- PbBi2Te4 (C2/c), (40-1) surface: r2SCAN+rVV10 surface energy 0.34 J/m²
- tetragonal GaSe₃Y₄ (No. 139), (001) surface: DFT (r2SCAN) surface energy 0.72 J/m²